Simulation summary

pristine iridium (111) substrate, surface Ir atom (bonded to 9 Ir, and to N of the adsorbate; 0.1 Å above the adsorbate-free surface's top heavy atom) beside intact adsorbed HNEtMe, coverage 0.98 per nm² / PBEsol ΔSCF on r2SCAN+rVV10 geometries (remark: its lab check passed, but had no case like this) / Ir 4f7/2 BE (vs. E_F, one-point calibration to experiment) 60.67 eV / ΔE_B(Ir 4f7/2) relative to the substrate line -0.14 eV